Q: What does r2SCAN+rVV10 give for Ag₂BiSnTe₄ (No. 10)?
A: The volume per atom is 28.1 Å³ per atom.

Task: estimate the r2SCAN+rVV10 result for Rb₂Ge₃P₃ (No. 12).
Answer: volume per atom 26.9 Å³ per atom

Q: What does r²SCAN give for Ni₆B₂P (No. 71)?
A: The volume per atom is 9.3 Å³ per atom.

Task: estimate the r2SCAN+rVV10 result for Tl3RhF7 (P1).
Answer: volume per atom 17.1 Å³ per atom

Task: estimate the r²SCAN result for MgPdIr₂O₆ (No. 65).
Answer: volume per atom 11.2 Å³ per atom

Task: estimate the r²SCAN result for LaCoSn₂ (No. 62).
Answer: volume per atom 24.4 Å³ per atom

Q: What does r²SCAN give for VO2F (Cc)?
A: The volume per atom is 12.2 Å³ per atom.

Task: estimate the r2SCAN+rVV10 result for AlOBr (No. 29).
Answer: volume per atom 19.9 Å³ per atom

Q: What does r2SCAN+rVV10 give for CsInNpBr6 (P312)?
A: The volume per atom is 42.5 Å³ per atom.

Q: What does r2SCAN+rVV10 give for Ir4InBi12 (Im-3)?
A: The volume per atom is 27.1 Å³ per atom.

Task: estimate the r²SCAN result for LaYCrN₄ (No. 11).
Answer: volume per atom 14.4 Å³ per atom

Q: What does r²SCAN give for Ca₃Ni₄Sn₄ (No. 217)?
A: The volume per atom is 20.9 Å³ per atom.

Q: What does r²SCAN give for ScRh₂Ge₂ (No. 139)?
A: The volume per atom is 16.6 Å³ per atom.

Task: estimate the r²SCAN result for Ca2BiF (P4/nmm).
Answer: volume per atom 24.2 Å³ per atom

Q: What does r2SCAN+rVV10 give for C₂H₆BF₄N₅ (No. 2)?
A: The volume per atom is 8.9 Å³ per atom.

Task: estimate the r²SCAN result for RhPdIn2 (P4/mmm).
Answer: volume per atom 16.9 Å³ per atom

Task: estimate the r²SCAN result for Rb₃AcTa₂O₈ (No. 164).
Answer: volume per atom 20.7 Å³ per atom

Task: estimate the r2SCAN+rVV10 result for Tl₅At₂F₃ (No. 12).
Answer: volume per atom 28.3 Å³ per atom

Task: estimate the r2SCAN+rVV10 result for C₉H₁₂CuN₂O₇ (No. 2).
Answer: volume per atom 9.2 Å³ per atom

Task: estimate the r²SCAN result for LiRaCuF₆ (No. 149).
Answer: volume per atom 15.0 Å³ per atom

Task: estimate the r²SCAN result for Y₂TiPt₄Al₃ (No. 115).
Answer: volume per atom 18.5 Å³ per atom

Task: estimate the r²SCAN result for YSbS (No. 129).
Answer: volume per atom 23.9 Å³ per atom

Task: estimate the r²SCAN result for Na₂Sr₃ZrO₆ (No. 12).
Answer: volume per atom 14.7 Å³ per atom

Task: estimate the r2SCAN+rVV10 result for La5PtTe2 (Pbam).
Answer: volume per atom 31.2 Å³ per atom

Q: What does r²SCAN give for Ce₄CNH₂ (No. 10)?
A: The volume per atom is 17.2 Å³ per atom.

Task: estimate the r2SCAN+rVV10 result for Rb₂ZnNp₂S₆ (No. 12).
Answer: volume per atom 28.6 Å³ per atom

Task: estimate the r2SCAN+rVV10 result for Sr₄Pd₂Bi₅ (No. 10).
Answer: volume per atom 31.3 Å³ per atom

Q: What does r²SCAN give for MgAg₃Ga₂ (No. 65)?
A: The volume per atom is 17.2 Å³ per atom.

Task: estimate the r²SCAN result for Tl₂MnTe₃O₁₂ (No. 166).
Answer: volume per atom 13.9 Å³ per atom

Q: What does r2SCAN+rVV10 give for Tl2MgSn2S6 (C2/m)?
A: The volume per atom is 24.7 Å³ per atom.

Task: estimate the r²SCAN result for RhCu (No. 59).
Answer: volume per atom 12.8 Å³ per atom

Q: What does r²SCAN give for Zr₂Ta₄Ga₃C₃ (No. 15)?
A: The volume per atom is 14.9 Å³ per atom.